| formula | symmetry | system | theory | result |
|---|---|---|---|---|
| Cu14GeSi | #38 | - | r2SCAN meta-GGA | number of electrons in occupied 3d states per Cu atom 9.8; DOS-weighted average of E − E_F over occupied Cu 3d states -3.18 eV; number of electrons in occupied 4s states per Ge atom 1.5; DOS-weighted average of E − E_F over occupied Ge 4s states -9.27 eV; number of electrons in occupied 4p states per Ge atom 3.3; DOS-weighted average of E − E_F over occupied Ge 4p states -4.97 eV |
| VNbMnO6 | #11 | - | r2SCAN+U | electron effective mass along b 3.4 m₀ |
| GaCuPtMn | #216 | - | r2SCAN meta-GGA | J_s 0.85 T; spin polarisation at the Fermi level -15 % |
| Zn15Ag2La2 | #166 | - | r2SCAN meta-GGA | formation energy -0.28 eV per atom |
| Fe5MnGe3 | #162 | - | r2SCAN meta-GGA | magnetic moment per atom 1.25 μB/atom |
| CoTmSi2 | #63 | - | r2SCAN meta-GGA | colour parameter L* 69; a* (CIELAB colour) 3; colour coordinate b* 0.00; C*_ab 3 |
| Sn2VNb3C2 | #156 | - | r2SCAN meta-GGA | avg. Bader vol. (Nb) 13.8 Å^3; avg. Bader vol. (V) 9.9 Å^3; avg. Bader vol. (Sn) 24.0 Å^3; avg. Bader vol. (C) 11.6 Å^3 |
| TiNbMnFe | F-43m | - | r2SCAN meta-GGA | d_NN(Nb–Mn) 2.60 Å; d_NN(Ti–Fe) 2.60 Å; d_NN(Ti–Mn) 2.60 Å |
| BaSiH6 | #166 | - | r2SCAN meta-GGA | formation energy -0.31 eV per atom |
| ScAgO2 | #194 | - | r2SCAN meta-GGA | stiffness coefficient c11 217 GPa; stiffness coefficient c12 69.4 GPa; stiffness coefficient c13 84.2 GPa; stiffness coefficient c33 355 GPa; stiffness coefficient c44 11.1 GPa |
| Ca3SrSi2 | #26 | - | r2SCAN meta-GGA | energy above hull (E_hull) 6 meV/atom; cohesive energy 3.44 eV per atom; theoretical density 2.52 g cm⁻³ |
| RuMg4Y5 | #123 | 99Ru Mössbauer spectrum | r2SCAN meta-GGA | isomer shift at Ru nuclei with respect to a metallic Ru absorber -0.13 mm/s; signed quadrupole coupling constant (QCC) of Ru -0.01 mm/s; zz component of the Ru electric-field-gradient tensor in its principal axis system -0.138 ×10²¹ V/m²; ruthenium electric field gradient (EFG) asymmetry parameter 0.00 |